Simulation summary

[HSE06 hybrid DFT] tetragonal GaAl4N5(1 1 0) surface (I4/m), slab thickness = 18.3 Å: theoretical smallest direct gap = 3.613 eV
[DFT-LDA] monoclinic Cr2Ta2C3(1 1 0) surface (C2/m), slab thickness = 8.6 Å: mean density of states in a window of roughly ±0.2 eV centred on E_F = 0.756 states/eV per atom
[PBEsol+SOC] monoclinic BaPt2P3 (P2_1/c), Co_Pt defect (site 1 of 3), 1/8 substitution (remark: doubtful: the moment doesn't fit the electron count, so bands are partly filled on this k-mesh): total spin moment per cell = 0.613 Bohr magnetons, largest atomic spin magnetic moment = 0.413 Bohr magnetons, maximum absolute m_orb over all atomic sites = 0.029 Bohr magnetons
[r2SCAN+D3(BJ)-ATM+SOC] tetragonal CdSiP2 (cadmium silicon phosphide) (I-42d), Br_P defect, 1/16 substitution (remark: doubtful: it includes the strain energy of another functional's geometry): substitution energy E_sub = 1.60 eV
[DFT (PBEsol)] tetragonal TlHF2(1 0 0) surface (I4/mcm), slab thickness = 14.6 Å: conduction band minimum below the vacuum level = 3.39 eV
[HISS] orthorhombic La2Cu4ZnSi3 (C222), As_Si defect (4-fold site), 1/9 substitution: mean density of states in a window of roughly ±0.4 eV centred on E_F = 0.310 states/eV per atom
[HSE06 hybrid DFT] tetragonal IrCo(0 0 1) surface (I4_1/amd), slab thickness = 7.4 Å: mean density of states in a window of roughly ±0.2 eV centred on E_F = 0.593 states/eV per atom, spin polarization near E_F = 2.58 %, largest atomic spin magnetic moment = 2.168 Bohr magnetons
[r2SCAN meta-GGA] tetragonal NaMg2InSe4 (I-42m) (remark: doubtful): hole conductivity effective mass (directional harmonic mean) = 0.647 m0
[HSE06 hybrid DFT] tetragonal In2Al5Sb7 (I-4m2), Sb_In[0] defect, supercell of 28 atoms: theoretical widest band gap in the vicinity of the Fermi level = 0.502 eV, theoretical ε(lowest unoccupied) − ε(highest occupied) = 0.502 eV
[HSE06 hybrid DFT] LaPtPdIn, (10-10) slab, approx. thickness 8 Å, Lu instead of the outermost La: work function Φ = 3.90 eV
[DFT-LDA] tetragonal SrY2O4 (strontium yttrium oxide) (I4_1/amd), Na_Sr defect, 1/4 substitution (remark: doubtful: the moment doesn't fit the electron count, so bands are partly filled on this k-mesh): total spin moment per cell = 0.849 Bohr magnetons, largest atomic spin magnetic moment = 0.055 Bohr magnetons
[r2SCAN+rVV10] hexagonal SnTe2 (tin ditelluride) (P6_3mc): mean density of states in a window of roughly ±0.4 eV centred on E_F = 0.423 states/eV per atom
[DFT (PBEsol)] BaTeI (C2/m), neutral Ba vacancy, 30-atom cell, from the pure elements: ΔE_f = 5.06 eV
[r2SCAN+SOC] V4MoPt5 (P4/mmm), Au substituting for Pt (site 2 of 3), 20% Au: mean density of states in a window of roughly ±0.4 eV centred on E_F = 0.791 states/eV per atom
[rSCAN] VSn (I4/mmm), (001) surface, 14.8 Å film (remark: doubtful: it includes the strain energy of another functional's geometry): E_surf = 0.63 J m⁻²
[r2SCAN meta-GGA] cubic Cr (chromium metal) (Im-3m), substitutional vanadium, 1/32 substitution: mean density of states in a window of roughly ±0.4 eV centred on E_F = 0.643 states/eV per atom